Computed values

Formula	Space group	Method	V/N [Å^3/atom]
Mg4As3P5	#1	MACE-MPA-0 (machine-learned potential)	25
Ba4Ca8Al3Pb	#8	GGA-PBEsol	38
Hf3Cu4Ge2	#189	GGA-PBEsol	15
Ti2RuNiBi2	#122	HSE	19